Calculated properties

| compound | symmetry | system | theory | remark | result |
|---|---|---|---|---|---|
| V₈O₁₅ | P1̄ | uniaxial [010] strain of +2.25% | DFT-PBEsol | doubtful: the smearing may have much effect on the result | total magnetic moment per atom 0.43 μB/atom |
| YSr₂O₃ | P3̄m1 | P3m1-ordered, unlike-pair fraction 17% | SevenNet-l3i5 (machine-learned potential) | - | formation energy from the elements -2.72 eV per atom |
| GaIn₅P₃Sb₃ | P3m1 | uniaxial [0001] strain of +1.2% | DFT (r2SCAN) | - | unit-cell edge length a 4.341 angstrom; c-axis lattice parameter 21.68 angstrom; density 5.172 g/cm3; average nearest-neighbor distance 2.591 angstrom; shortest Ga–neighbor distance in the first coordination shell 2.378 angstrom; longest center-to-vertex distance in the Ga coordination polyhedron 2.666 angstrom |
| MnCu₄Te₄ | I4̄2m | - | DFT (r2SCAN) | - | bulk modulus B_0 56 GPa |
| Zr₂Cu₄Te₅S | Cm | biaxial ε_∥ = +3%, (001) plane | hybrid DFT (HSE06) | - | longest center-to-vertex distance in the S coordination polyhedron 2.576 angstrom; out-of-plane strain normal to (001) -2.093 % |
| InGa5P2Bi4 | P3m1 | - | MACE-MPA-0 (machine-learned potential) | - | average volume per atom 29.6 A^3/atom |
| TaRbP₂O₈ | C2/m | uniaxial strain ∥ [001]: +1.5%, transverse dimensions constant | DFT (r2SCAN) | doubtful | electron effective mass 1.33 m0 |
| In₂La₆N | Fm3̄m | - | DFT (r2SCAN) | - | calculated bandgap energy 0.00 eV |